We ran DFT-PBEsol on GB diffusion of Ge in the Σ5 (310)[001] symmetric tilt GB of fcc Rh (remark: the same calculation in r2SCAN missed its lab check) and found that its migration barrier of the Ge_Rh–V_Rh complex in the [001] direction is 1.05 eV and its migration barrier of the Ge_Rh–V_Rh complex in the [1-30] direction is 1.12 eV.